DFT results

According to MACE-MPA-0 (machine-learned potential), SrLiSb in #194 has an incompressibility of 37 GPa.

At the SCAN+rVV10 level, MgB4 in Pnma (+1.2% biaxial strain in the (100) plane) shows a hole eff. mass (directional harmonic avg.) of 0.302 m_0.

At the LDA level, InAl5As3P3 in P3m1 shows a calculated minimum vertical band gap of 1.252 eV.

At the OFR2 level, Zr2CoNiSi2 in C2/m (+1.5% uniaxial strain along [100], other dimensions held) shows a calculated bandgap of 0.00 eV.